Within LDA, monoclinic AgCu8 in C2/m, monoclinic (remark: doubtful: it includes the strain energy of another functional's geometry) is found to have a relative energy E_rel (reference: P-31m structure) of -7.68 meV atom⁻¹.